With rev-vdW-DF2//r2SCAN+rVV10, we obtain for the etch step (*O)Si(CH3)3 + HCl(g) → (*O)SiCl(CH3)2 + CH4(g) (HCl replacing CH3) on trimethylsilylated α-cristobalite SiO2(101) with 2.4 OSiMe3 and 2.4 OH per nm² (1.63 nm² surface cell) (remark: not checked against measurements) an energy of adsorption before the reaction step (negative if bound) of -0.46 eV, an overall reaction energy, separated reactants to separated products of -1.20 eV, an energy of the adsorbed product state with respect to the separated reactants of -1.33 eV and a ΔE_des of the gaseous product of 0.13 eV.

Calculations on the etch step (*Si)GeH2F + HF(g) → *SiH + GeH2F2(g) (HF breaking the last Ge-Si back bond) on Si(111), with one H on each top Si atom (1.15 nm² cell) with HSE06-D3(BJ)//r2SCAN+rVV10 (remark: not checked against measurements) yield an energy of adsorption before the reaction step (negative if bound) of -0.38 eV, an overall reaction energy, separated reactants to separated products of 0.03 eV, an energy of the adsorbed product state with respect to the separated reactants of -0.12 eV and a ΔE_des of the gaseous product of 0.15 eV.